DFT results

A Zn atom (with a share of the trapped electrons; neighbours O at 1.97, 1.99 and 2.05 Å; nearest metal Ga at 2.34 Å; 2.59 Å from the defect) at interstitial H (charge -1; as a hydroxyl; nearest metals Zn at 2.5 Å, Zn at 2.6 Å, Zn at 3.0 Å, Ga at 3.0 Å and Zn at 3.2 Å) in gallium zinc oxide (amorphous, 1 Ga per 1 Zn) was studied in DFT (r2SCAN) (remark: not checked against measurements; a learned potential made the glass; metals trap two of the electrons; without the cell's charged background, about 0.2 eV higher per unit of positive charge; with the core hole its sign may differ), where its initial-state Zn 1s binding energy relative to the average for zinc in the defect-free film equals 0.63 eV and its change in the atom's initial-state Zn 1s binding energy on introducing the defect equals 0.60 eV.
A Zn atom (bonded to 3 O and 1 H; to 4 O without the defect; 1.81 Å from the defect) at an O vacancy holding one H (charge -1; as H on metal; the missing O was bonded to 2 In, 1 Ga and 1 Zn; nearest metals Zn at 1.8 Å, Ga at 2.0 Å, In at 2.2 Å, In at 2.6 Å and In at 3.3 Å) in amorphous phase of In-Ga-Zn-O with 3:2:1 cation stoichiometry was studied in DFT (r2SCAN) (remark: not checked against measurements; a learned potential made the glass; it may ionize in a larger cell; metals trap two of the electrons, and in HSE06 such forms are almost never as stable as charge +1; includes a lasting rearrangement of the glass; without the cell's charged background, about 0.2 eV higher per unit of positive charge; with the core hole its sign may differ), where its initial-state Zn 1s binding energy relative to the average for zinc in the defect-free film equals 1.18 eV and its change in the atom's initial-state Zn 1s binding energy on introducing the defect equals 1.04 eV.